- Ca2Mg4Te3S3 (space group C2/m): PBEsol mean nearest-neighbour (NN) distance of sulfur for a coordination number of 6 2.815 angstrom, mean nearest-neighbour (NN) distance of tellurium for a coordination number of 6 2.944 angstrom
- Cs2NbO3F (space group I4mm): HSE06 calculated band gap E_g 2.89 eV
- HfTiMoCo (space group P4mm): r²SCAN mean density of states in a window of roughly ±0.2 eV centred on E_F 0.827 states/eV per atom, average band velocity magnitude at E_F 3.860 10⁵ m/s, spin polarization near the Fermi level -1.20 %, max. atomic spin moment m_s 1.232 μ_B
- Ca2MgCo2 (space group Immm), with the lattice vectors of Ca2MgRh2: r²SCAN (remark: doubtful; without LO-TO splitting) maximum zone-center phonon frequency (no LO-TO splitting) 234 1/cm
- CdPb2S3 (space group Immm), +0.8% biaxial strain in the (001) plane: r²SCAN (remark: without LO-TO splitting) maximum zone-center phonon frequency (no LO-TO splitting) 234 1/cm
- Ca4La2AlInO2 (space group I4/mmm): r²SCAN volume per atom 23.9 Å³/atom
- AsNS2F6 (space group C2/m), under 1 GPa: PET-OMat-S+D3(BJ) (machine-learned potential) volume per atom 15.1 Å³/atom
- BaSn3O4 (space group P-62c): MACE-MPA-0 (machine-learned potential) min. optical phonon freq. at Γ (imag. as negative) 50.79 1/cm